Calculated properties

GGA-PBE predicts that δ-WN (P-6m2) has a density of states N(E) averaged over approximately EF ± 0.4 eV of 0.505 states/eV per atom. revPBE gives Ge substituting for As in Ga4AsBi3 (Amm2) (1 in 4) a density of states N(E) averaged over approximately EF ± 0.4 eV of 0.167 states/eV per atom. GGA-PBEsol predicts that Ga substituting for Ir in RuIr2NiSi8 (Cmmm) (1 in 4) has a density of states N(E) averaged over approximately EF ± 0.4 eV of 0.289 states/eV per atom. GGA-PBEsol predicts that In-site Hg (Hg_In) (next to 1 As and 3 Sb) in CuPt-ordered AsIn2Sb (site fraction 1/14) has a density of states N(E) averaged over approximately EF ± 0.4 eV of 0.150 states/eV per atom. LDA gives S-site As (As_S) (site 4 of 4) in S4TaW (No. 164) (12.5% As doping) a density of states N(E) averaged over approximately EF ± 0.4 eV of 0.325 states/eV per atom. vdW-DF2 gives a neutral Te-site vacancy (V_Te) (site 1 of 2) in S2SeSn2Te (No. 1) (24 atoms per supercell) a density of states N(E) averaged over approximately EF ± 0.4 eV of 0.269 states/eV per atom. r²SCAN gives a neutral Pt-site vacancy (V_Pt) (site 2 of 3) in IrPt7 (No. 65) (32 atoms per supercell) a density of states N(E) averaged over approximately EF ± 0.4 eV of 1.365 states/eV per atom. LDA predicts that Se4TaTe4W3 (No. 156) has a density of states N(E) averaged over approximately EF ± 0.4 eV of 0.235 states/eV per atom. r2SCAN+D3(BJ)-ATM predicts that Sb substituting for W in HfWO4 (Cmmm) (under -1% of biaxial strain in the (001) plane ({001} on the underlying tetragonal axes), 12.5% Sb) has a density of states N(E) averaged over approximately EF ± 0.4 eV of 0.488 states/eV per atom. r²SCAN gives Mo-site Pb (Pb_Mo) (next to 4 Mo and 4 W) in Mo2W (No. 12) (25% Pb doping) a density of states N(E) averaged over approximately EF ± 0.4 eV of 0.582 states/eV per atom. r²SCAN gives vanadium-site Mn (Mn_V) in Si4TiV (No. 38) (site fraction 1/6) a density of states N(E) averaged over approximately EF ± 0.4 eV of 0.394 states/eV per atom, a spin polarization near the Fermi level of 4.81 %, a total magnetization of the cell of 3.514 Bohr magnetons and a maximum local spin moment of 2.632 Bohr magnetons. r²SCAN gives Si-site B (B_Si) in Ge2PbSi (No. 115) (site fraction 1/8) a density of states N(E) averaged over approximately EF ± 0.4 eV of 0.145 states/eV per atom.